Computed values

r2SCAN meta-GGA gives CrLaO4 in I4_1/a (keeping the LaMoO4 lattice) an electronic density of states near the Fermi level (within about 0.4 eV) of 0.282 states/eV per atom, a spin polarisation in the vicinity of the Fermi level of 99.98 % and a maximum atom-resolved spin moment of 0.990 μB. MACE-MPA-0 (machine-learned potential) gives In5FeYb in P4/mmm (remark: not the ground state) an average volume per atom of 23 Å³/atom. WC predicts that Ni2Fe in P-3m1 has an average volume per atom of 11 Å³/atom. MACE-MPA-0 (machine-learned potential) predicts that Sc3PO2 in C2/c has a softest optical mode frequency at q = 0 (negative if unstable) of 104.0 cm-1. PET-MAD-S 1.6 (machine-learned potential) gives AlGa4P2As3 in Imm2 (ε_biax = +2.4% in the (010) plane, all other strains zero) an energy difference ΔE with respect to the unstrained lattice of 12.85 meV atom⁻¹ and an average in-plane normal stress (+ tensile, − compressive) of 3.751 GPa. r2SCAN meta-GGA gives Nb3TiSi2Sn2 in P3m1 a lattice parameter a of 3.631 Å, a length of lattice vector c of 13.35 Å, a mass per unit volume of 6.757 g/cm3 and a mean nearest-neighbor separation of 2.592 Å. DFT (PBEsol) gives CdZnCe in P-62m an average volume per atom of 22 Å³/atom. revTPSS gives cubic Si3N4 (+3% equibiaxial strain in (111)) a median photon energy of the optical transitions of 9.573 eV, an energy difference ΔE with respect to the unstrained lattice of 35.54 meV atom⁻¹ and an average in-plane normal stress (+ tensile, − compressive) of 21.59 GPa. rVV10 gives C24H15F6O8SbS8 in P-1 a softest optical mode frequency at q = 0 (negative if unstable) of -917.8 cm-1. DFT-LDA predicts that La2CrAlO6 in P4/mmm (remark: not the ground state) has a magnetic moment per atom of 0.3 μ_B/atom. r2SCAN meta-GGA gives Ni15CoFe4 in P4/mmm (under 6 GPa) a magnetic moment per atom of 1.3 μ_B/atom. PBEsol+DMFT gives A15 IrTi3 in Pm-3n a highest long-lived on-site d-electron moment in the paramagnetic (PM) phase of 0.199 μB, a max. d-shell μ_inst of 1.632 μB and a quasiparticle mass renormalization of 1.189.